Simulation summary

With r²SCAN, we obtain for Mn4NiIrAl2 in P-4m2 a Ni magnetic moment of 0.36 μ_B and an Ir magnetic moment of 0.12 μ_B.
Calculations on intermetallic Sc₃Zr in Imm2 with r²SCAN yield a Zr magnetic moment of -0.08 μ_B.